Relaxed structures from a DFT study of a Ga vacancy near the interface of SiO2 on GaN(1-100)

They can include metastable forms and reference structures, such as a clean host or a free molecule. Learned potentials proposed many of the starting structures, and made any amorphous part.

A periodic cell (Ga79H4N80O70Si35, charge -2, net moment 1 μB), relaxed in r2SCAN:
268
Lattice="12.7344 0 0 0 10.3688 0 -0.7418 0.9081 25.2844" pbc="T T T"
N 10.886 4.706 0.39
Ga 10.907 2.733 0.601
N 4.579 4.843 0.616
Ga 1.395 8.041 0.617
N 10.849 9.893 0.643
N 1.466 10.032 0.596
Ga 1.406 2.795 0.693
N 7.722 4.613 0.677
N 1.398 4.747 0.653
Ga 10.931 7.937 0.656
Ga 7.741 8.017 0.7
Ga 4.597 2.884 0.813
Ga 4.552 8.059 0.811
N 4.626 10.016 0.827
N 7.7 9.988 0.902
Ga 7.733 2.704 0.958
Ga 12.522 0.238 1.51
Ga 12.481 5.419 1.466
N 12.511 2.185 1.568
Ga 9.341 5.359 1.559
Ga 2.968 5.471 1.608
N 9.344 7.311 1.625
N 12.547 7.377 1.574
Ga 9.348 0.213 1.737
Ga 2.989 0.282 1.706
N 2.984 2.23 1.676
N 9.408 2.157 1.728
Ga 6.176 5.425 1.656
N 2.923 7.417 1.665
N 6.164 7.372 1.675
N 6.115 2.206 1.837
Ga 6.149 0.269 1.851
N 12.485 4.782 3.301
Ga 12.522 2.83 3.428
N 2.973 4.799 3.417
N 9.348 4.771 3.415
Ga 12.532 7.993 3.427
N 12.524 9.959 3.369
Ga 2.967 2.848 3.516
Ga 9.373 2.822 3.536
N 6.165 4.801 3.46
Ga 2.944 8.009 3.511
Ga 6.159 7.986 3.53
Ga 9.352 7.96 3.479
N 9.352 9.922 3.528
N 2.968 9.965 3.495
Ga 6.135 2.862 3.627
N 6.152 9.937 3.61
Ga 1.356 0.239 4.378
Ga 10.967 0.22 4.389
N 1.359 2.176 4.364
N 7.773 2.183 4.448
N 10.965 2.175 4.411
Ga 1.355 5.401 4.369
Ga 4.534 5.416 4.448
Ga 7.757 5.404 4.406
Ga 10.96 5.399 4.36
N 1.353 7.369 4.394
N 4.543 7.376 4.411
N 7.764 7.356 4.422
N 10.959 7.357 4.388
Ga 4.538 0.24 4.469
Ga 7.768 0.226 4.464
N 4.531 2.179 4.453
N 1.212 4.736 6.087
Ga 10.955 2.836 6.246
Ga 1.376 2.885 6.22
N 4.696 4.75 6.165
N 7.788 4.781 6.241
N 10.91 4.782 6.208
Ga 1.347 7.969 6.238
Ga 10.958 7.992 6.241
N 1.362 9.946 6.208
N 10.95 9.948 6.223
Ga 7.755 2.835 6.281
Ga 4.531 2.898 6.282
Ga 4.573 7.972 6.259
Ga 7.76 7.997 6.267
N 4.551 9.943 6.274
N 7.762 9.95 6.279
N 2.946 2.171 7.141
Ga -0.171 5.396 7.13
Ga 6.132 5.399 7.14
N 6.163 2.173 7.168
N 9.358 2.183 7.183
N 12.518 2.166 7.16
Ga 9.359 5.412 7.157
N -0.209 7.363 7.211
N 6.163 7.366 7.177
N 9.367 7.369 7.164
N 2.954 7.602 7.224
Ga -0.201 10.597 7.156
Ga 2.947 10.601 7.162
Ga 6.146 10.602 7.164
Ga 9.365 10.601 7.157
Ga 2.955 2.901 8.934
Ga -0.216 2.83 8.971
Ga 6.158 2.837 8.983
Ga 9.344 2.829 9.016
N -0.228 4.783 8.998
N 6.18 4.785 9.003
N 9.354 4.779 9.009
Ga 6.139 8.003 9.007
Ga 9.371 8.009 8.989
N -0.206 9.949 8.994
N 2.955 9.958 9.005
N 6.146 9.952 8.991
N 9.354 9.965 8.995
N 2.952 4.76 9.131
Ga -0.176 8.001 9.054
Ga 2.956 8 9.106
N 1.365 2.162 9.858
N 4.568 2.172 9.861
N 10.932 2.193 9.945
Ga 1.396 5.43 9.887
Ga 4.531 5.417 9.851
Ga 7.761 5.398 9.929
Ga 10.939 5.403 9.943
N 7.767 7.354 9.87
Ga 1.378 10.584 9.93
Ga 4.549 10.597 9.903
Ga 7.735 10.621 9.87
Ga 10.95 10.606 9.903
N 7.744 2.205 9.955
N 4.561 7.383 10.001
N 10.951 7.36 9.958
N 1.388 7.391 10.102
Ga 1.381 2.885 11.612
Ga 4.547 2.863 11.636
Ga 7.773 8.032 11.645
N 4.59 4.813 11.709
N 4.531 9.956 11.735
N 7.721 9.978 11.679
N 10.949 9.951 11.73
Ga 7.713 2.834 11.804
Ga 10.942 2.848 11.77
N 1.333 4.841 11.751
N 7.791 4.776 11.807
N 10.904 4.795 11.813
Ga 4.581 8.019 11.845
Ga 10.956 8.002 11.767
N 1.385 9.929 11.767
Ga 1.404 8.006 12.007
N 2.95 2.236 12.517
N -0.161 2.149 12.615
N 9.338 2.147 12.646
Ga 2.983 5.401 12.632
N 6.259 7.338 12.63
Ga 9.325 10.585 12.588
N 6.089 2.143 12.721
Ga 6.155 5.376 12.665
N 9.322 7.423 12.663
Ga -0.2 10.548 12.689
Ga 2.96 10.622 12.711
Ga 6.13 10.55 12.661
Ga -0.221 5.365 12.764
Ga 9.342 5.437 12.8
N -0.252 7.324 12.921
N 3.104 7.367 13.119
H 9.364 2.424 13.629
Si 0.037 2.762 14.238
Si 2.897 2.874 14.152
O 6.028 4.41 14.214
O 2.892 4.461 14.163
O 6.099 9.551 14.203
O 9.172 9.782 14.196
H 2.883 10.305 14.193
Si 5.761 2.84 14.316
O -0.222 4.338 14.284
Si 6.377 7.977 14.264
Si 9.22 8.186 14.26
O -0.233 9.624 14.282
Si 12.145 8.082 14.51
O 9.455 5.04 14.594
O 1.511 2.316 14.789
O 4.275 2.367 14.824
Si 3.632 7.476 14.874
O 7.833 7.616 14.913
O 5.216 7.095 14.973
O 10.604 7.761 14.965
O 11.66 1.913 15.06
O 6.673 2.14 15.427
O 3.667 8.915 15.687
O 0.168 7.386 15.758
O 2.857 6.45 15.858
Si 9.358 4.713 16.157
O 7.902 4.135 16.532
Si 11.371 2.298 16.592
O 10.378 3.539 16.606
Si 7.263 2.698 16.811
O 8.242 1.478 17.15
O 0.032 2.729 17.272
O 9.617 5.879 17.25
Si 3.898 9.168 17.281
O 10.781 1.042 17.422
Si 0.101 7.598 17.37
Si 2.79 6.425 17.482
O 0.404 9.178 17.571
O 2.806 10.307 17.669
O 1.247 6.601 17.945
O 3.634 7.72 17.98
O 5.294 9.634 17.994
O 6.278 2.946 18.053
Si 9.362 1.09 18.2
O 3.421 5.107 18.173
O 11.485 7.306 18.192
Si 1.441 9.997 18.484
Si 10.124 6.548 18.621
Si 0.428 2.512 18.817
O 9.036 10.037 18.817
O 0.814 0.973 19.076
O 1.64 3.475 19.129
O 8.944 7.522 19.14
O 9.405 2.255 19.328
Si 3.104 4.029 19.35
O 4.144 2.804 19.384
Si 5.732 2.562 19.512
Si 5.63 9.851 19.593
O 1.825 9.006 19.677
O 6.045 1.022 19.841
O 11.946 2.944 19.767
Si 8.558 8.908 19.849
O 10.441 5.607 19.927
O 6.94 8.985 20.044
Si 10.588 2.4 20.43
O 4.308 9.562 20.508
O 6.387 3.431 20.718
O 3.136 4.67 20.822
Si 2.912 8.773 20.829
O 10.883 0.91 20.946
O 3.307 7.228 20.884
O 8.164 5.337 21.135
O 5.479 5.833 21.207
O 9.423 9.098 21.222
Si 9.766 5.092 21.321
O 10.084 3.506 21.485
Si 6.691 4.796 21.531
Si 3.882 5.894 21.529
O 12.063 8.995 21.773
Si 10.714 9.915 21.802
O 2.066 9.146 22.141
O 10.356 5.783 22.691
Si 0.587 9.297 22.796
O 6.698 4.668 23.147
O 3.473 5.816 23.099
O 0.328 10.886 23.105
O 10.534 10.442 23.307
O 2.637 0.899 23.841
O 8.212 11.053 23.817
O 8.265 6.596 23.895
O 5.434 11.088 23.884
Si 9.868 6.472 24.097
O 5.633 6.81 24.094
Si 6.901 5.845 24.241
O 0.55 8.435 24.152
Si 9.744 1.044 24.296
Si 1.102 1.293 24.27
O 10.088 2.609 24.358
O 0.788 2.856 24.361
Si 4.044 6.631 24.37
O 10.415 7.942 24.352
Si 4.035 1.31 24.511
O 4.08 2.907 24.542
O 3.498 8.12 24.506
H 7.054 8.726 24.474
Si 6.865 1.18 24.554
O 6.963 2.753 24.668
H 0.696 5.99 24.972

A periodic cell (Ga79H4N80O70Si35, charge -1), relaxed in r2SCAN:
268
Lattice="12.7344 0 0 0 10.3688 0 -0.7418 0.9081 25.2844" pbc="T T T"
N 10.886 4.766 0.406
Ga 10.905 2.794 0.59
N 4.577 4.913 0.63
Ga 1.399 8.114 0.631
N 10.848 9.949 0.638
N 1.467 10.103 0.585
Ga 1.406 2.869 0.672
N 7.715 4.684 0.687
N 1.401 4.824 0.661
Ga 10.937 7.996 0.67
Ga 7.733 8.078 0.723
Ga 4.6 2.956 0.799
Ga 4.547 8.132 0.822
N 4.627 10.088 0.813
Ga 7.736 2.769 0.942
N 7.705 10.047 0.891
Ga 12.517 0.306 1.483
Ga 12.485 5.489 1.474
N 12.512 2.256 1.558
Ga 9.339 5.421 1.56
Ga 2.969 5.551 1.618
N 9.344 7.371 1.638
N 12.558 7.445 1.606
Ga 9.349 0.274 1.723
Ga 2.99 0.364 1.679
N 9.407 2.219 1.722
N 2.984 2.313 1.664
Ga 6.168 5.496 1.667
N 6.147 7.442 1.713
N 2.924 7.498 1.699
Ga 6.157 0.337 1.825
N 6.119 2.276 1.827
N 12.498 4.866 3.322
N 12.517 10.027 3.345
Ga 12.517 2.912 3.408
N 9.347 4.832 3.424
N 2.972 4.903 3.439
Ga 9.373 2.882 3.525
Ga 2.966 2.952 3.493
N 6.15 4.886 3.483
Ga 9.352 8.021 3.484
Ga 2.944 8.105 3.54
Ga 12.548 8.065 3.458
N 9.352 9.981 3.517
N 2.969 10.059 3.474
Ga 6.142 2.944 3.607
Ga 6.139 8.056 3.567
N 6.162 10.007 3.585
Ga 1.338 0.345 4.306
N 1.36 2.276 4.339
Ga 4.558 0.349 4.397
Ga 7.772 0.284 4.444
Ga 10.964 0.278 4.37
N 7.771 2.243 4.441
N 10.967 2.234 4.403
N 4.531 2.28 4.428
Ga 1.362 5.501 4.403
Ga 7.757 5.466 4.408
Ga 10.958 5.459 4.361
N 7.759 7.416 4.433
N 10.964 7.415 4.399
Ga 4.525 5.514 4.488
N 1.383 7.479 4.497
N 4.508 7.484 4.522
N 1.248 4.821 6.124
N 1.332 10.106 6.133
Ga 10.944 2.882 6.235
Ga 1.352 2.968 6.184
Ga 4.554 2.982 6.25
N 4.656 4.837 6.209
N 7.782 4.828 6.248
N 10.916 4.828 6.215
Ga 10.962 8.028 6.246
N 10.944 9.983 6.204
N 4.581 10.106 6.2
Ga 7.765 2.882 6.271
Ga 7.755 8.034 6.273
Ga 1.355 8.184 6.331
N 7.767 9.986 6.259
Ga 4.559 8.186 6.356
Ga 2.946 0.412 6.987
Ga 6.17 0.292 7.127
Ga 12.509 0.287 7.121
N 6.168 2.22 7.148
N 12.513 2.213 7.14
N 2.944 2.311 7.111
Ga -0.17 5.433 7.134
Ga 6.128 5.437 7.144
Ga 9.365 10.62 7.143
N 9.358 2.203 7.175
Ga 9.358 5.435 7.162
N -0.178 7.403 7.224
N 6.133 7.409 7.189
N 9.367 7.39 7.166
N 2.945 8.327 7.708
N 2.95 9.732 8.613
Ga 2.953 2.992 8.899
N -0.223 9.926 8.948
N 6.159 9.929 8.941
Ga -0.221 2.784 8.963
Ga 6.163 2.789 8.974
Ga 9.343 2.809 9.014
N -0.254 4.734 9
N 6.207 4.735 9.004
N 9.353 4.758 9.009
Ga 6.14 7.974 9.024
Ga 9.37 7.998 8.993
N 9.353 9.953 8.977
Ga 2.95 7.099 9.124
Ga -0.176 7.972 9.072
N 2.949 4.957 9.175
N 1.418 2.099 9.807
N 4.513 2.112 9.809
Ga 1.405 10.444 9.806
Ga 4.522 10.465 9.778
N 10.934 2.156 9.943
Ga 7.778 5.363 9.946
N 7.772 7.318 9.869
Ga 7.736 10.585 9.859
Ga 10.946 10.57 9.895
N 7.74 2.166 9.954
Ga 1.256 5.306 10.026
Ga 4.664 5.294 9.982
Ga 10.919 5.369 9.959
N 10.945 7.325 9.957
N 4.626 7.257 10.053
N 1.321 7.266 10.161
Ga 1.381 2.745 11.618
Ga 4.545 2.726 11.642
N 4.512 9.881 11.639
Ga 7.773 7.971 11.652
N 1.4 9.852 11.673
N 7.72 9.917 11.656
N 10.946 9.89 11.709
Ga 7.713 2.78 11.809
Ga 10.94 2.795 11.774
N 1.328 4.7 11.821
N 4.594 4.676 11.775
N 7.792 4.722 11.82
N 10.903 4.743 11.824
Ga 10.955 7.941 11.775
Ga 4.575 7.943 11.857
Ga 1.407 7.93 12.023
N 2.948 2.13 12.521
N -0.17 2.064 12.612
N 9.337 2.091 12.641
N 6.259 7.262 12.636
Ga -0.189 10.474 12.636
Ga 6.119 10.477 12.609
Ga 9.323 10.53 12.573
N 6.091 2.06 12.717
Ga 2.984 5.304 12.687
Ga 6.165 5.297 12.714
N 9.322 7.374 12.67
Ga 2.958 10.525 12.66
Ga -0.234 5.286 12.814
Ga 9.343 5.39 12.82
N -0.251 7.25 12.93
N 3.103 7.285 13.127
H 9.364 2.349 13.629
O 6.052 9.488 14.149
H 2.879 10.138 14.124
Si 2.894 2.762 14.165
O 6.022 4.312 14.239
O 2.892 4.35 14.202
O -0.182 9.564 14.23
O 9.155 9.745 14.182
Si 0.031 2.661 14.251
Si 5.758 2.739 14.333
O -0.225 4.238 14.307
Si 6.37 7.923 14.262
Si 9.22 8.15 14.266
Si 12.159 8.037 14.51
O 9.475 5.039 14.61
O 1.505 2.193 14.779
O 4.273 2.24 14.814
Si 3.635 7.429 14.901
O 7.828 7.59 14.917
O 5.217 7.036 14.976
O 10.612 7.751 14.964
O 11.65 1.834 15.083
O 6.662 2.059 15.456
O 3.68 8.874 15.692
O 0.178 7.351 15.759
O 2.859 6.401 15.875
Si 9.356 4.685 16.171
O 7.896 4.091 16.491
Si 11.376 2.272 16.61
O 10.387 3.516 16.597
Si 7.267 2.661 16.822
O 8.267 1.46 17.157
O 0.043 2.723 17.268
O 9.585 5.841 17.28
Si 3.898 9.148 17.293
Si 0.101 7.571 17.375
O 10.796 1.033 17.47
Si 2.789 6.398 17.506
O 0.403 9.151 17.565
O 2.797 10.284 17.657
O 1.244 6.576 17.955
O 3.631 7.699 17.986
O 5.289 9.623 18.007
O 6.301 2.932 18.075
Si 9.369 1.092 18.234
O 3.425 5.09 18.203
O 11.473 7.28 18.17
Si 1.433 9.979 18.48
Si 10.113 6.538 18.632
Si 0.432 2.5 18.819
O 9.028 10.049 18.86
O 0.799 0.954 19.065
O 1.657 3.441 19.144
O 8.947 7.53 19.145
O 9.4 2.28 19.338
O 4.167 2.807 19.422
Si 3.11 4.016 19.384
Si 5.755 2.559 19.54
Si 5.631 9.846 19.608
O 1.821 8.998 19.678
O 11.949 2.946 19.763
O 6.059 1.014 19.856
O 10.446 5.62 19.947
Si 8.555 8.905 19.875
O 6.936 8.972 20.064
Si 10.59 2.417 20.438
O 4.303 9.567 20.515
O 6.409 3.43 20.748
Si 2.907 8.779 20.835
O 10.87 0.92 20.942
O 3.12 4.67 20.852
O 3.3 7.233 20.891
O 8.168 5.351 21.152
O 5.468 5.829 21.21
O 9.423 9.094 21.248
Si 9.769 5.108 21.341
O 10.1 3.524 21.5
Si 6.693 4.811 21.547
Si 3.873 5.902 21.542
O 12.063 9.018 21.791
Si 10.711 9.932 21.811
O 2.066 9.168 22.147
O 10.35 5.811 22.712
Si 0.59 9.335 22.804
O 3.471 5.859 23.118
O 0.332 10.929 23.096
O 6.7 4.728 23.168
O 10.539 10.481 23.311
O 2.639 0.968 23.826
O 8.215 11.1 23.805
O 8.267 6.668 23.91
O 5.436 11.149 23.872
Si 9.87 6.526 24.106
O 5.627 6.878 24.098
Si 1.101 1.355 24.25
Si 6.899 5.918 24.245
O 0.556 8.491 24.175
Si 9.745 1.093 24.285
O 0.783 2.918 24.347
O 10.089 2.658 24.356
Si 4.039 6.694 24.376
O 10.433 7.989 24.373
Si 6.87 1.234 24.538
Si 4.038 1.377 24.493
O 4.088 2.974 24.533
O 3.486 8.179 24.527
H 7.024 8.767 24.501
O 6.976 2.805 24.662
H 0.696 6.081 24.983

A periodic cell (Ga79H4N80O70Si35, charge -1), relaxed in r2SCAN:
268
Lattice="12.7344 0 0 0 10.3688 0 -0.7418 0.9081 25.2844" pbc="T T T"
N 10.892 4.703 0.399
Ga 10.909 2.73 0.596
N 4.578 4.841 0.62
Ga 1.398 8.039 0.613
N 10.853 9.89 0.643
N 1.469 10.03 0.597
Ga 1.408 2.791 0.688
N 7.721 4.611 0.684
N 1.401 4.744 0.659
Ga 10.936 7.935 0.654
Ga 7.744 8.017 0.696
Ga 4.599 2.882 0.807
Ga 4.554 8.059 0.81
N 4.628 10.014 0.826
N 7.704 9.986 0.901
Ga 7.736 2.701 0.951
Ga 12.524 0.234 1.502
Ga 9.343 5.361 1.549
Ga 12.485 5.419 1.463
N 12.514 2.183 1.569
Ga 6.176 5.427 1.649
Ga 2.971 5.473 1.6
N 9.347 7.31 1.626
N 12.551 7.373 1.582
Ga 9.352 0.211 1.73
Ga 2.991 0.279 1.7
N 2.987 2.229 1.678
N 9.41 2.155 1.727
N 2.925 7.416 1.67
N 6.167 7.371 1.68
Ga 6.153 0.267 1.843
N 6.117 2.205 1.834
N 12.494 4.779 3.318
Ga 12.52 2.82 3.42
N 2.974 4.8 3.425
N 9.351 4.771 3.415
Ga 12.539 7.993 3.43
N 12.527 9.957 3.369
Ga 2.969 2.844 3.509
Ga 9.376 2.819 3.528
N 6.165 4.802 3.47
Ga 2.947 8.012 3.511
Ga 6.162 7.993 3.529
Ga 9.356 7.964 3.473
N 9.355 9.924 3.526
N 2.972 9.967 3.495
Ga 6.143 2.857 3.617
N 6.157 9.943 3.608
Ga 1.357 0.229 4.373
Ga 10.97 0.216 4.385
N 1.361 2.173 4.362
N 7.776 2.185 4.448
N 10.966 2.174 4.412
Ga 1.361 5.414 4.351
Ga 4.539 5.44 4.419
Ga 7.766 5.414 4.395
Ga 10.957 5.406 4.352
N 1.359 7.367 4.408
N 4.548 7.384 4.42
N 7.769 7.361 4.422
N 10.962 7.358 4.39
Ga 4.544 0.239 4.462
Ga 7.772 0.226 4.459
N 4.535 2.186 4.452
N 1.169 4.696 6.082
Ga 1.358 2.831 6.214
Ga 10.949 2.825 6.243
N 4.726 4.737 6.15
N 7.785 4.783 6.235
N 10.92 4.778 6.204
Ga 10.966 7.996 6.239
N 1.36 9.953 6.207
N 10.95 9.95 6.223
Ga 7.761 2.832 6.276
Ga 4.536 2.861 6.279
Ga 1.394 7.963 6.265
Ga 4.542 7.983 6.28
Ga 7.763 8.006 6.263
N 4.562 9.964 6.269
N 7.766 9.957 6.278
N 2.942 2.172 7.137
N 6.165 2.184 7.168
N 9.357 2.187 7.185
N 12.509 2.161 7.166
Ga -0.188 5.417 7.159
Ga 6.151 5.43 7.157
Ga 9.36 5.423 7.165
N -0.201 7.367 7.213
N 6.165 7.378 7.175
N 9.371 7.372 7.164
N 2.97 7.547 7.226
Ga -0.202 10.586 7.16
Ga 2.949 10.575 7.16
Ga 6.151 10.604 7.163
Ga 9.367 10.601 7.159
Ga 2.95 2.859 8.941
Ga -0.224 2.828 8.979
Ga 6.161 2.842 8.988
Ga 9.342 2.832 9.021
N -0.231 4.785 9.002
N 6.177 4.794 9
N 9.352 4.783 9.007
Ga 6.14 8.014 9.008
Ga 9.372 8.015 8.991
N -0.208 9.953 8.999
N 2.954 9.979 9.009
N 6.146 9.963 8.99
N 9.353 9.97 8.995
N 2.944 4.741 9.14
Ga -0.175 8.007 9.06
Ga 2.958 8.006 9.059
Ga 4.543 5.444 9.849
N 1.362 2.167 9.86
N 4.563 2.182 9.858
N 10.928 2.197 9.948
Ga 7.764 5.407 9.937
Ga 1.374 5.452 9.9
N 7.767 7.361 9.869
Ga 1.376 10.579 9.939
Ga 4.548 10.596 9.908
Ga 7.736 10.625 9.875
Ga 10.947 10.607 9.911
N 7.74 2.211 9.955
Ga 10.93 5.41 9.955
N 4.557 7.393 9.995
N 10.951 7.364 9.959
N 1.396 7.399 10.096
Ga 1.375 2.88 11.622
Ga 4.544 2.86 11.644
Ga 7.772 8.038 11.648
N 1.338 4.841 11.74
N 4.572 4.815 11.689
N 4.53 9.961 11.735
N 7.72 9.983 11.68
N 10.946 9.955 11.732
Ga 7.71 2.837 11.81
Ga 10.938 2.85 11.778
N 7.786 4.78 11.804
N 10.9 4.797 11.813
Ga 4.575 8.025 11.845
Ga 10.955 8.007 11.774
N 1.381 9.934 11.771
Ga 1.406 8.011 12.011
N 2.947 2.236 12.516
N -0.165 2.151 12.615
N 9.333 2.151 12.649
Ga 2.979 5.412 12.642
N 6.253 7.341 12.624
Ga 9.323 10.587 12.596
N 6.084 2.147 12.717
Ga 6.148 5.385 12.656
N 9.319 7.425 12.662
Ga -0.204 10.55 12.697
Ga 2.958 10.622 12.717
Ga 6.129 10.552 12.666
Ga -0.224 5.373 12.764
Ga 9.339 5.442 12.809
N -0.251 7.328 12.92
N 3.1 7.371 13.117
H 9.36 2.428 13.632
Si 0.034 2.765 14.242
Si 2.893 2.872 14.155
O 6.001 4.415 14.195
O 2.886 4.46 14.158
O 6.096 9.549 14.201
O 9.165 9.782 14.199
H 2.885 10.303 14.198
Si 5.754 2.842 14.318
O -0.207 4.344 14.274
Si 6.373 7.975 14.264
Si 9.217 8.186 14.264
O -0.234 9.625 14.283
Si 12.146 8.082 14.517
O 9.465 5.035 14.592
O 1.507 2.311 14.785
O 4.27 2.364 14.822
Si 3.629 7.479 14.884
O 7.83 7.61 14.908
O 5.212 7.09 14.965
O 10.602 7.76 14.96
O 11.649 1.924 15.057
O 6.673 2.147 15.421
O 3.671 8.918 15.687
O 0.167 7.387 15.761
O 2.853 6.449 15.857
Si 9.36 4.714 16.161
O 7.902 4.133 16.518
Si 11.37 2.299 16.597
O 10.387 3.548 16.614
Si 7.267 2.698 16.811
O 8.245 1.476 17.139
O 9.608 5.885 17.248
O 0.04 2.719 17.265
Si 3.895 9.171 17.286
O 10.779 1.04 17.42
Si 0.098 7.598 17.376
Si 2.787 6.424 17.485
O 0.398 9.178 17.574
O 2.799 10.307 17.666
O 1.245 6.6 17.946
O 3.632 7.719 17.977
O 5.29 9.638 17.996
O 6.285 2.946 18.054
Si 9.359 1.083 18.197
O 3.419 5.105 18.171
O 11.48 7.303 18.192
Si 1.437 9.997 18.487
Si 10.119 6.546 18.623
Si 0.428 2.511 18.816
O 9.033 10.03 18.809
O 0.812 0.973 19.082
O 1.637 3.476 19.131
O 8.939 7.516 19.145
O 9.398 2.246 19.327
Si 3.104 4.026 19.348
O 4.144 2.801 19.374
Si 5.732 2.562 19.511
Si 5.628 9.852 19.596
O 1.824 9.005 19.677
O 6.045 1.023 19.844
O 11.937 2.945 19.754
Si 8.554 8.906 19.848
O 10.439 5.603 19.926
O 6.938 8.985 20.047
Si 10.585 2.396 20.425
O 4.306 9.562 20.511
O 6.382 3.433 20.719
O 3.144 4.665 20.821
Si 2.911 8.771 20.828
O 10.889 0.909 20.946
O 3.303 7.225 20.883
O 8.165 5.336 21.144
O 5.482 5.84 21.213
O 9.421 9.099 21.22
Si 9.766 5.086 21.32
O 10.084 3.501 21.484
Si 6.689 4.797 21.531
Si 3.883 5.893 21.524
O 12.062 8.988 21.773
Si 10.716 9.912 21.795
O 2.067 9.14 22.144
O 10.357 5.774 22.695
Si 0.586 9.29 22.793
O 3.478 5.813 23.099
O 0.326 10.878 23.108
O 6.694 4.671 23.151
O 10.537 10.434 23.306
O 2.638 0.894 23.842
O 8.216 11.049 23.817
O 8.27 6.596 23.913
O 5.436 11.082 23.884
Si 9.875 6.468 24.095
O 5.634 6.816 24.111
Si 6.902 5.847 24.242
O 0.549 8.429 24.154
Si 9.749 1.039 24.289
Si 1.103 1.289 24.264
O 10.094 2.604 24.359
O 0.791 2.852 24.362
Si 4.043 6.631 24.366
O 10.427 7.934 24.358
Si 6.868 1.177 24.548
Si 4.037 1.306 24.505
O 4.082 2.903 24.542
O 3.491 8.116 24.512
H 7.058 8.724 24.472
O 6.965 2.75 24.665
H 0.696 5.988 24.977
